Formula; Space group; Functional; Result
BiLi5S4; #166; r2SCAN; "mass per unit volume 3.34 g/cm^3; E_hull (compound itself excluded from the hull) 18 meV per atom; cohesive energy per atom 3.43 eV atom⁻¹"
Ti6O; #12; PBE; "mass per unit volume 4.68 g/cm^3; cohesive energy per atom 5.73 eV atom⁻¹; DOS(EF) 1.03 per eV per atom"
Ce2In4SnBi; I4/mmm; r2SCAN; "mass per unit volume 8.20 g/cm^3; cohesive energy per atom 3.45 eV atom⁻¹; DOS(EF) 0.72 per eV per atom"
Tc2LaKO6; #194; r2SCAN; "mass per unit volume 6.20 g/cm^3; E_hull (compound itself excluded from the hull) 114 meV per atom; cohesive energy per atom 5.65 eV atom⁻¹"